Computed values

r²SCAN predicts that Mg2CuAu [Fm-3m, #225] has an absorptive part of the interband relative permittivity at 0.5 eV of 27, an absorptive part of the interband relative permittivity at 0.75 eV of 13, an absorptive part of the interband relative permittivity at 1 eV of 19, an absorptive part of the interband relative permittivity at 1.25 eV of 27, an absorptive part of the interband relative permittivity at 1.5 eV of 20 and an absorptive part of the interband relative permittivity at 2 eV of 23.
r²SCAN predicts that Fe3Pt5 [C2/c, #15] has an abs(m_spin) on Pt (SOC) of 0.40 μ_B and a net μ_spin (SOC) of 11.68 μB per formula unit.
r²SCAN predicts that LiZr5P6 [C2/m, #12] has a formation energy of -1.41 eV/atom.
r2SCAN+rVV10 predicts that BaLaPtTe3 [Cmcm, #63] has a width of the hyperbolic region of 0.00 eV and an avg. Im ε_inter for λ from 800 to 2500 nm of 6.5.